{"formula": "orthorhombic Ga2GeV12S24", "sg": "#44", "xc": "r2SCAN meta-GGA", "single-crystal elastic constant C11 [GPa]": 137, "single-crystal elastic constant C12 [GPa]": 29.2, "single-crystal elastic constant C13 [GPa]": 41.4, "single-crystal elastic constant C22 [GPa]": 148, "single-crystal elastic constant C23 [GPa]": 46.5, "single-crystal elastic constant C33 [GPa]": 127}
{"formula": "tetragonal Fe3Co2", "sg": "#139", "xc": "r2SCAN meta-GGA", "single-crystal elastic constant C11 [GPa]": 296, "single-crystal elastic constant C12 [GPa]": 155, "single-crystal elastic constant C13 [GPa]": 144, "single-crystal elastic constant C33 [GPa]": 287, "single-crystal elastic constant C44 [GPa]": 138, "single-crystal elastic constant C66 [GPa]": 141}
{"formula": "tetragonal MgZr2Ir9", "sg": "#123", "xc": "r2SCAN meta-GGA", "single-crystal elastic constant C11 [GPa]": 393, "single-crystal elastic constant C12 [GPa]": 221, "single-crystal elastic constant C13 [GPa]": 219, "single-crystal elastic constant C33 [GPa]": 390, "single-crystal elastic constant C44 [GPa]": 184, "single-crystal elastic constant C66 [GPa]": 188}
{"formula": "YScNi2Zn", "sg": "Imm2", "xc": "r2SCAN meta-GGA", "single-crystal elastic constant C44 [GPa]": 22.3, "single-crystal elastic constant C55 [GPa]": 35.7, "single-crystal elastic constant C66 [GPa]": 57.5}
{"formula": "layered LiCrO2", "sg": "R-3m", "xc": "r2SCAN+U", "single-crystal elastic constant C11 [GPa]": 327, "single-crystal elastic constant C12 [GPa]": 86.7, "single-crystal elastic constant C13 [GPa]": 54.9, "single-crystal elastic constant C33 [GPa]": 227, "single-crystal elastic constant C44 [GPa]": 58.6, "single-crystal elastic constant C14 [GPa]": -14.2}
{"formula": "monoclinic VPd2Pt8", "sg": "#12", "xc": "r2SCAN meta-GGA", "single-crystal elastic constant C46 [GPa]": 1.4}
{"formula": "monoclinic Sr6RhPd", "sg": "#12", "xc": "r2SCAN+rVV10", "single-crystal elastic constant C11 [GPa]": 39.9, "single-crystal elastic constant C12 [GPa]": 8.9, "single-crystal elastic constant C13 [GPa]": 13.4, "single-crystal elastic constant C22 [GPa]": 26.7, "single-crystal elastic constant C23 [GPa]": 9.6, "single-crystal elastic constant C33 [GPa]": 35.7}
{"formula": "triclinic Fe7Sb10O18Cl8", "sg": "#2", "xc": "r2SCAN+U+rVV10", "single-crystal elastic constant C44 [GPa]": 22.5, "single-crystal elastic constant C55 [GPa]": 26.7, "single-crystal elastic constant C66 [GPa]": 22.9, "single-crystal elastic constant C14 [GPa]": -12.0, "single-crystal elastic constant C15 [GPa]": 8.0, "single-crystal elastic constant C16 [GPa]": -13.5}
{"formula": "orthorhombic LaCu4Si2", "sg": "#65", "xc": "r2SCAN meta-GGA", "single-crystal elastic constant C44 [GPa]": 82.6, "single-crystal elastic constant C55 [GPa]": 47.4, "single-crystal elastic constant C66 [GPa]": 84.3}
{"formula": "triclinic C8H21NO4S", "sg": "#2", "xc": "r2SCAN+rVV10", "single-crystal elastic constant C45 [GPa]": 0.5, "single-crystal elastic constant C46 [GPa]": -0.3, "single-crystal elastic constant C56 [GPa]": -0.2}
{"formula": "Rb4H4Te2O10·10H2O", "sg": "P-1", "xc": "r2SCAN meta-GGA", "single-crystal elastic constant C44 [GPa]": 10.4, "single-crystal elastic constant C55 [GPa]": 15.6, "single-crystal elastic constant C66 [GPa]": 9.7, "single-crystal elastic constant C14 [GPa]": 0.2, "single-crystal elastic constant C15 [GPa]": 2.1, "single-crystal elastic constant C16 [GPa]": -0.3}
{"formula": "trigonal ZnScInF6", "sg": "#149", "xc": "r2SCAN meta-GGA", "single-crystal elastic constant C11 [GPa]": 74.7, "single-crystal elastic constant C12 [GPa]": 45.1, "single-crystal elastic constant C13 [GPa]": 24.7, "single-crystal elastic constant C33 [GPa]": 32.7, "single-crystal elastic constant C44 [GPa]": 9.5, "single-crystal elastic constant C15 [GPa]": 3.6}
{"formula": "monoclinic Sr8AgIn2", "sg": "#12", "xc": "r2SCAN meta-GGA", "single-crystal elastic constant C46 [GPa]": 2.6}
{"formula": "CaFe2O4", "sg": "Cmcm", "xc": "r2SCAN+U", "single-crystal elastic constant C11 [GPa]": 333, "single-crystal elastic constant C12 [GPa]": 97.7, "single-crystal elastic constant C13 [GPa]": 106, "single-crystal elastic constant C22 [GPa]": 293, "single-crystal elastic constant C23 [GPa]": 137, "single-crystal elastic constant C33 [GPa]": 301}
{"formula": "triclinic LiMoS2", "sg": "#2", "xc": "r2SCAN meta-GGA", "single-crystal elastic constant C11 [GPa]": 118, "single-crystal elastic constant C12 [GPa]": 42.1, "single-crystal elastic constant C13 [GPa]": 40.7, "single-crystal elastic constant C22 [GPa]": 216, "single-crystal elastic constant C23 [GPa]": 52.5, "single-crystal elastic constant C33 [GPa]": 209}
{"formula": "rhombohedral Sc4MgRh2Cu", "sg": "#166", "xc": "r2SCAN meta-GGA", "single-crystal elastic constant C11 [GPa]": 150, "single-crystal elastic constant C12 [GPa]": 83.5, "single-crystal elastic constant C13 [GPa]": 81.5, "single-crystal elastic constant C33 [GPa]": 144, "single-crystal elastic constant C44 [GPa]": 23.1, "single-crystal elastic constant C14 [GPa]": -3.5}
{"formula": "orthorhombic Mg3Zn2Ga9", "sg": "#71", "xc": "r2SCAN meta-GGA", "single-crystal elastic constant C44 [GPa]": 2.2, "single-crystal elastic constant C55 [GPa]": 8.4, "single-crystal elastic constant C66 [GPa]": 0.5}
{"formula": "AgCuF3", "sg": "C2/m", "xc": "r2SCAN meta-GGA", "single-crystal elastic constant C44 [GPa]": 24.8, "single-crystal elastic constant C55 [GPa]": 6.8, "single-crystal elastic constant C66 [GPa]": 7.0, "single-crystal elastic constant C15 [GPa]": -14.4, "single-crystal elastic constant C25 [GPa]": -6.5, "single-crystal elastic constant C35 [GPa]": -15.9}
{"formula": "orthorhombic HfNbMo4", "sg": "#65", "xc": "r2SCAN meta-GGA", "single-crystal elastic constant C11 [GPa]": 345, "single-crystal elastic constant C12 [GPa]": 136, "single-crystal elastic constant C13 [GPa]": 188, "single-crystal elastic constant C22 [GPa]": 350, "single-crystal elastic constant C23 [GPa]": 132, "single-crystal elastic constant C33 [GPa]": 342}
{"formula": "orthorhombic Sr3In2Ge", "sg": "#63", "xc": "r2SCAN meta-GGA", "single-crystal elastic constant C44 [GPa]": 25.8, "single-crystal elastic constant C55 [GPa]": 31.8, "single-crystal elastic constant C66 [GPa]": 17.5}
{"formula": "NbRuAu", "sg": "Cmcm", "xc": "r2SCAN meta-GGA", "single-crystal elastic constant C44 [GPa]": 28.2, "single-crystal elastic constant C55 [GPa]": 88.6, "single-crystal elastic constant C66 [GPa]": 86.6}
{"formula": "triclinic C3H9ClN4O7", "sg": "#2", "xc": "r2SCAN+rVV10", "single-crystal elastic constant C11 [GPa]": 33.6, "single-crystal elastic constant C12 [GPa]": 11.5, "single-crystal elastic constant C13 [GPa]": 10.5, "single-crystal elastic constant C22 [GPa]": 51.7, "single-crystal elastic constant C23 [GPa]": 10.3, "single-crystal elastic constant C33 [GPa]": 22.4}
{"formula": "RuIrCuSi", "sg": "F-43m", "xc": "r2SCAN meta-GGA", "single-crystal elastic constant C11 [GPa]": 413, "single-crystal elastic constant C12 [GPa]": 209, "single-crystal elastic constant C44 [GPa]": 126}
{"formula": "trigonal YZrSbO6", "sg": "#163", "xc": "r2SCAN meta-GGA", "single-crystal elastic constant C11 [GPa]": 295, "single-crystal elastic constant C12 [GPa]": 139, "single-crystal elastic constant C13 [GPa]": 105, "single-crystal elastic constant C33 [GPa]": 167, "single-crystal elastic constant C44 [GPa]": 81.9, "single-crystal elastic constant C15 [GPa]": 15.5}